Simulation summary

| crystal | space group | case | functional | remark | result |
|---|---|---|---|---|---|
| alpha-quartz SiO2 | P3221 | interstitial O next to interstitial O, charge +1, spin 1/2, about C2 symmetry | DD-PBE0 on HSE06 geometries | - | spin population summed over all O atoms 1.00 electrons; spin population summed over all Si atoms 0.00 electrons |
| wurtzite ZnO | P63mc | Pt on Zn's site, charge +2, spin 1, about C3v symmetry | DD-PBE0 on HSE06 geometries | the ground state is unsure | spin population summed over all O atoms 0.89 electrons; spin population summed over all Pt atoms 1.06 electrons; spin population summed over all Zn atoms 0.05 electrons |